First-principles data

| crystal | symmetry | method | theoretical energy gap including spin-orbit interaction [eV] |
|---|---|---|---|
| CaMg2Pt | Pnma, #62 | DFT (r2SCAN) | 0.00 |